Calculations on FePt3Zn2 (P4/mmm) with SOGGA yield a density of electronic states g(E) within roughly 0.2 eV on either side of the Fermi level of 0.673 states/eV per atom, a spin polarization ratio near the Fermi energy of -53.62 % and a maximum local spin moment of 3.085 μB. Calculations on Al1 Ta2 V3 (P4/mmm) with DFT-r2SCAN yield a density of electronic states g(E) within roughly 0.2 eV on either side of the Fermi level of 0.966 states/eV per atom, a modulus of rigidity (Hill average) of 59.24 GPa, an E$_{VRH}$ of 159.8 GPa, a c$_{11}$ of 250.6 GPa, a c$_{12}$ of 158.7 GPa and a c$_{13}$ of 122.9 GPa.